First-principles data

Compound	System	Theory	Remark	Total electron-impact ionization cross section at 70 eV [Å²]	Total electron-impact ionization cross section at 100 eV [Å²]	Total electron-impact ionization cross section at 200 eV [Å²]	Total electron-impact ionization cross section at 500 eV [Å²]	Total electron-impact ionization cross section at 1000 eV [Å²]
gaseous Zn(OiPr)	name: isopropoxozinc	binary-encounter-Bethe (BEB) theory on Hartree-Fock orbitals with an ωB97M-V threshold	not checked against measurements	12.2	12.1	10.1	6.29	3.95
gaseous SbCl3(PH3)	name: trichloro(phosphine)antimony	binary-encounter-Bethe (BEB) theory on Hartree-Fock orbitals with an ωB97M-V threshold	not checked against measurements	17.9	16.9	12.8	7.20	4.28
gaseous GeHI2	name: diiodogermyl radical	binary-encounter-Bethe (BEB) theory on Hartree-Fock orbitals with an ωB97M-V threshold	not checked against measurements	14.0	12.7	9.09	4.94	2.90
gaseous NiF(dmamp)	name: (1-dimethylamino-2-methyl-2-propoxo)fluoronickel	binary-encounter-Bethe (BEB) theory on Hartree-Fock orbitals with an ωB97M-V threshold	not checked against measurements; its ionization threshold is unsure; Hartree-Fock's electronic state may differ from DFT's	20.6	21.0	18.0	11.3	7.07
gaseous ZrCl3(dmp)	name: trichloro(3-dimethylaminopropyl)zirconium	binary-encounter-Bethe (BEB) theory on Hartree-Fock orbitals with an ωB97M-V threshold	not checked against measurements; Hartree-Fock's electronic state may differ from DFT's	27.3	26.6	21.1	12.3	7.46
gaseous SiHClI	name: chloroiodosilyl radical	binary-encounter-Bethe (BEB) theory on Hartree-Fock orbitals with an ωB97M-V threshold	not checked against measurements	11.6	10.8	7.93	4.39	2.59
gaseous RhI4	name: rhodium tetraiodide	binary-encounter-Bethe (BEB) theory on Hartree-Fock orbitals with an ωB97M-V threshold	not checked against measurements; its ionization threshold is unsure; Hartree-Fock's electronic state may differ from DFT's	23.5	21.8	16.3	9.16	5.46
gaseous Mg(OH)(OMe)	name: hydroxo(methoxo)magnesium	binary-encounter-Bethe (BEB) theory on Hartree-Fock orbitals with an ωB97M-V threshold	not checked against measurements	9.06	8.96	7.31	4.39	2.68
gaseous CBr	name: bromomethylidyne radical	binary-encounter-Bethe (BEB) theory on Hartree-Fock orbitals with an ωB97M-V threshold	not checked against measurements	5.72	5.43	4.15	2.36	1.41
gaseous SbH2I	name: dihydridoiodoantimony	binary-encounter-Bethe (BEB) theory on Hartree-Fock orbitals with an ωB97M-V threshold	not checked against measurements	10.7	9.65	6.89	3.73	2.18
gaseous Al(CH2Ph)Cl2	name: (benzyl)dichloroaluminium	binary-encounter-Bethe (BEB) theory on Hartree-Fock orbitals with an ωB97M-V threshold	not checked against measurements	23.2	22.4	17.5	10.2	6.13
gaseous In(acac)3	name: tris(acetylacetonato)indium	binary-encounter-Bethe (BEB) theory on Hartree-Fock orbitals with an ωB97M-V threshold	not checked against measurements	44.8	44.8	37.1	22.5	13.9
gaseous SiF2(NH3)	name: amminedifluorosilicon	binary-encounter-Bethe (BEB) theory on Hartree-Fock orbitals with an ωB97M-V threshold	not checked against measurements	7.41	7.52	6.38	3.97	2.47
gaseous SnMe3Ph	name: trimethyl(phenyl)tin	binary-encounter-Bethe (BEB) theory on Hartree-Fock orbitals with an ωB97M-V threshold	not checked against measurements	25.2	24.3	18.9	10.9	6.59
gaseous Hdmamp	name: 1-dimethylamino-2-methyl-2-propanol	binary-encounter-Bethe (BEB) theory on Hartree-Fock orbitals with an ωB97M-V threshold	not checked against measurements	19.2	19.0	15.4	9.14	5.57
gaseous SiF3(OPh)	name: trifluoro(phenoxy)silane	binary-encounter-Bethe (BEB) theory on Hartree-Fock orbitals with an ωB97M-V threshold	not checked against measurements	16.8	17.1	14.5	9.01	5.60
gaseous GeClI	name: chloroiodogermylene	binary-encounter-Bethe (BEB) theory on Hartree-Fock orbitals with an ωB97M-V threshold	not checked against measurements	11.8	10.8	7.92	4.36	2.57
gaseous CuF(dmap)	name: (1-dimethylamino-2-propoxo)fluorocopper	binary-encounter-Bethe (BEB) theory on Hartree-Fock orbitals with an ωB97M-V threshold	not checked against measurements; Hartree-Fock's electronic state may differ from DFT's	18.2	18.6	16.0	10.1	6.37
gaseous TaCl4(acac)	name: (acetylacetonato)tetrachlorotantalum	binary-encounter-Bethe (BEB) theory on Hartree-Fock orbitals with an ωB97M-V threshold	not checked against measurements; Hartree-Fock's electronic state may differ from DFT's	28.3	27.9	22.4	13.3	8.07
gaseous [InI3]2	name: indium triiodide dimer	binary-encounter-Bethe (BEB) theory on Hartree-Fock orbitals with an ωB97M-V threshold	not checked against measurements	35.3	32.7	24.4	13.9	8.32
gaseous CuMe2	name: dimethylcopper	binary-encounter-Bethe (BEB) theory on Hartree-Fock orbitals with an ωB97M-V threshold	not checked against measurements; its ionization threshold is unsure; Hartree-Fock's electronic state may differ from DFT's	9.27	9.09	7.47	4.64	2.92
gaseous Si3H8	name: trisilane	binary-encounter-Bethe (BEB) theory on Hartree-Fock orbitals with an ωB97M-V threshold	not checked against measurements	12.8	11.8	8.63	4.75	2.80
gaseous InMe3(C2H4)	name: (ethylene)trimethylindium	binary-encounter-Bethe (BEB) theory on Hartree-Fock orbitals with an ωB97M-V threshold	not checked against measurements	18.8	18.2	14.5	8.58	5.24
gaseous SiCl2(OMe2)	name: dichloro(dimethyl ether)silicon	binary-encounter-Bethe (BEB) theory on Hartree-Fock orbitals with an ωB97M-V threshold	not checked against measurements	16.4	15.8	12.4	7.19	4.33
gaseous NEt2	name: diethylaminyl radical	binary-encounter-Bethe (BEB) theory on Hartree-Fock orbitals with an ωB97M-V threshold	not checked against measurements	12.5	12.3	9.84	5.80	3.52
gaseous AlMe2(OAc)	name: (acetato)dimethylaluminium	binary-encounter-Bethe (BEB) theory on Hartree-Fock orbitals with an ωB97M-V threshold	not checked against measurements	15.0	14.8	12.0	7.15	4.36
gaseous SiF(OMe)2	name: fluorodimethoxosilicon	binary-encounter-Bethe (BEB) theory on Hartree-Fock orbitals with an ωB97M-V threshold	not checked against measurements	11.2	11.4	9.65	5.95	3.68
gaseous GeCl2(PH3)	name: dichloro(phosphine)germanium	binary-encounter-Bethe (BEB) theory on Hartree-Fock orbitals with an ωB97M-V threshold	not checked against measurements	14.5	13.6	10.2	5.72	3.40
gaseous InMe2(SMe)	name: (methanethiolato)dimethylindium	binary-encounter-Bethe (BEB) theory on Hartree-Fock orbitals with an ωB97M-V threshold	not checked against measurements	16.9	16.3	12.8	7.53	4.58
gaseous SnCl(NH2)3	name: triamidochlorotin	binary-encounter-Bethe (BEB) theory on Hartree-Fock orbitals with an ωB97M-V threshold	not checked against measurements	14.1	13.7	10.8	6.32	3.82
gaseous GeF2(NH2)	name: amidodifluorogermanium	binary-encounter-Bethe (BEB) theory on Hartree-Fock orbitals with an ωB97M-V threshold	not checked against measurements	6.59	6.81	5.91	3.73	2.33
gaseous InMe3(PMe3)	name: trimethyl(trimethylphosphine)indium	binary-encounter-Bethe (BEB) theory on Hartree-Fock orbitals with an ωB97M-V threshold	not checked against measurements	25.9	25.0	19.7	11.6	7.02